First-principles data

According to DFT (PBE), InGaSe2 in I222 has a volume of 26.9 Å^3/atom.
At the GFN1-xTB (tight binding) level, In4PN3 in P-43m shows a volume of 19.6 Å^3/atom.
According to DFT (PBEsol), HZO (HfZrO4) in Pmmn has a volume of 10.9 Å^3/atom.
According to PET-OMat-S (machine-learned potential), MgZn3O4 in Amm2 (-1.6% uniaxial strain along [010]) has a volume of 12.3 Å^3/atom.